Calculated properties

Calculations on As2MnP2Ru (space group P2/m) (1 + 1 superlattice) with r²SCAN (remark: doubtful) yield a largest local magnetic moment (spin contribution) of 2.240 μB.